DFT results

Formula, Symmetry, Case, Functional, Result
YAgTiS4, Imma, -, DFT (PBEsol), 589 nm reflectivity 41.22 %; n(589 nm) 2.728; optical extinction coefficient at a wavelength of 589 nm 2.160; n(193 nm) 2.006; optical extinction coefficient at a wavelength of 193 nm 1.480
brownmillerite-type C2A, -, "Pd_Ca center, dopant: Pd, 25%", LAK, total magnetic moment per cell 2 Bohr magnetons; maximum local spin moment 1.350 Bohr magnetons